First-principles data

compound & symmetry & method & net spin moment [Bohr magnetons per atom] \\
\hline
Co2 Mn1 Zn4 & No. 166 & BLYP & 0.61 \\